Task: estimate the DFT (r2SCAN) result for tetragonal Mo1 Pd1 Ta2 (P4/mmm).
Answer: volume per atom 17 Å³/atom

Q: What does r2SCAN+rVV10 give for rhombohedral As2 B4 P1 Sb1 (R3m)?
A: The volume per atom is 14 Å³/atom.

Task: estimate the DFT (r2SCAN) result for tetragonal Ag1 Au3 Mg2 Y2 (I4mm).
Answer: volume per atom 21 Å³/atom

Q: What does DFT (PBEsol) give for orthorhombic Cl2 Li1 Rb1 (Cmcm)?
A: The volume per atom is 26 Å³/atom.